crystal; case; theory; remark; ΔE_a,app (covered − clean), with gas-phase reference states [eV]
IrF₆* → IrF₅* + F* on Ir(111) precovered with 7.8 Si/nm²; surface cell area 1.03 nm²; RPBE//rev-vdW-DF2; "the surface itself rearranges; it binds differently on the clean surface; further bonds break past the saddle"; -2.77
reaction MoO2(acac)2* → MoO(acac)2* + O* on Mo(110) precovered with 3.4 C2H5 per nm²; 1.75 nm² cell, acac: acetylacetonate; optB88-vdW//rev-vdW-DF2; "the same calculation in rev-vdW-DF2 missed its lab check on clean surfaces' barriers; it binds differently on the clean surface"; 1.23
the reaction Ru(C6H6)(chd)* → Ru(cyclo[CH2CHCHCHCHCH])(C6H6)* + H* on Ru(0001) precovered with 1.3 chd per nm²; 1.59 nm² cell, chd: 1,3-cyclohexadiene; RPBE//rev-vdW-DF2; the search may have missed a lower arrangement of the layer; 0.30
Rh(CH₂CHCH₂)₃* → Rh(CH₂CHCH₂)₂* + CH₂CHCH₂* on Rh(111) precovered with 5.1 H atoms/nm²; surface cell area 1.57 nm²; optB88-vdW//rev-vdW-DF2; "the same calculation in rev-vdW-DF2 missed its lab check on clean surfaces' barriers; the clean surface was searched harder than the layer; only an estimate, as no saddle converged; the clean surface's value is doubtful"; -0.12
reaction Ni(CH2CHCH2)(Cp)* → Ni(Cp)* + CH2CHCH2* on Ni/Si-terminated NiSi(111) precovered with 2.6 Si per nm²; surface cell area 1.16 nm²; optB88-vdW//rev-vdW-DF2; "the same calculation in rev-vdW-DF2 missed its lab check on clean surfaces' barriers; the clean surface was searched harder than the layer"; 0.06
the reaction Cu(dmap)2* → Cu(CH3N(CH3)CH2CH(CH2)O)(dmap)* + H* on Al-terminated θ-CuAl2(001) precovered with 3.8 CH3 per nm²; 1.83 nm² cell, dmap: 1-dimethylamino-2-propoxide; optB88-vdW//rev-vdW-DF2; "the same calculation in rev-vdW-DF2 missed its lab check on clean surfaces' barriers; the surface itself rearranges; the layer rearranges into a higher form than its reference, and a lower one may exist; the search may have missed a lower arrangement of the layer; it binds differently on the clean surface"; -0.14